WZn6 [Fm-3m], Mo substituting for W, 1 in 4
functional: HSE06
substitution energy: -0.5 eV

BiB2O4F [P3_2], boron-site germanium (next to 1 F and 3 O), substituted fraction x = 1/6
functional: SevenNet-l3i5+D3(BJ) (machine-learned potential)
substitution energy: 3.8 eV

calcium stannate (CaSnO3) [Pnma], oxygen-site selenium (next to 2 Ca and 2 Sn), substituted fraction x = 1/24
functional: PBEsol+D3(BJ)
remark: doubtful: it includes the strain energy of another functional's geometry
substitution energy: 4.9 eV

LiCd2AlSe4 [I-4], aluminum-site lead, substituted fraction x = 1/5
functional: PBEsol+D3(BJ)
remark: doubtful: it includes the strain energy of another functional's geometry
substitution energy: 2.3 eV